Relaxed structures from a DFT study of the etch step (*Ge)(*GeH)2GeCl + Cl(g) → (*GeH)2GeCl2 + *Ge• (Cl• breaking the Ge-Ge back bond) on Ge(110), with one H on each top Ge atom

They can include metastable forms and reference structures, such as a clean host or a free molecule. Learned potentials proposed many of the starting structures, and made any amorphous part.

A slab (Cl2Ge60H23, net moment 1 μB), relaxed in r2SCAN+rVV10 with the first 24 atoms held:
85
Lattice="11.9997 0 0 0 11.3135 0 0 0 27.5" pbc="T T F"
H 2 0.518 6
H 6 0.518 6
H 10 0.518 6
H 0 3.724 6
H 4 3.724 6
H 8 3.724 6
H 2 6.175 6
H 6 6.175 6
H 10 6.175 6
H 0 9.381 6
H 4 9.381 6
H 8 9.381 6
Ge 2 1.414 7.253
Ge 6 1.414 7.253
Ge 10 1.414 7.253
Ge 0 2.828 7.253
Ge 4 2.828 7.253
Ge 8 2.828 7.253
Ge 2 7.071 7.253
Ge 6 7.071 7.253
Ge 10 7.071 7.253
Ge 0 8.485 7.253
Ge 4 8.485 7.253
Ge 8 8.485 7.253
Ge 0 4.24 9.236
Ge 3.999 4.244 9.233
Ge 8.001 4.244 9.233
Ge 1.999 5.658 9.233
Ge 6 5.655 9.233
Ge 10.001 5.658 9.234
Ge 0 9.901 9.231
Ge 3.998 9.896 9.238
Ge 8.002 9.896 9.238
Ge 2.001 11.312 9.233
Ge 6 11.301 9.224
Ge 9.999 11.311 9.233
Ge 2.004 1.407 11.228
Ge 6 1.406 11.221
Ge 9.996 1.407 11.228
Ge 0 2.817 11.224
Ge 4.004 2.82 11.218
Ge 7.996 2.82 11.218
Ge 1.993 7.072 11.227
Ge 6 7.072 11.225
Ge 10.006 7.072 11.227
Ge 0 8.494 11.226
Ge 4.002 8.487 11.236
Ge 7.997 8.487 11.236
Ge 6 0.008 13.223
Ge 0 4.219 13.22
Ge 4.008 4.249 13.196
Ge 7.992 4.249 13.195
Ge 1.991 5.644 13.209
Ge 10.008 5.645 13.209
Ge 6 5.67 13.225
Ge 0 9.904 13.223
Ge 2.014 11.3 13.218
Ge 9.986 11.3 13.218
Ge 4.015 9.895 13.251
Ge 7.985 9.895 13.251
Ge 2.008 1.396 15.201
Ge 9.992 1.395 15.201
Ge 0 2.781 15.194
Ge 1.99 7.068 15.181
Ge 6 7.074 15.218
Ge 10.009 7.068 15.181
Ge 3.989 8.444 15.211
Ge 8.01 8.445 15.212
Ge 0 8.46 15.18
Ge 3.84 2.994 15.279
Ge 8.16 2.993 15.278
Ge 6 2.294 16.209
H 3.431 4.049 16.326
H 8.569 4.048 16.325
H 0.001 3.678 16.446
H 6.001 6.143 16.445
H 1.962 6.18 16.437
H 10.037 6.18 16.437
H -0.001 9.349 16.438
H 2.027 0.514 16.461
H 9.974 0.514 16.461
H 3.945 9.316 16.474
H 8.055 9.318 16.474
Cl 6.001 0.147 16.657
Cl 6 3.182 18.206
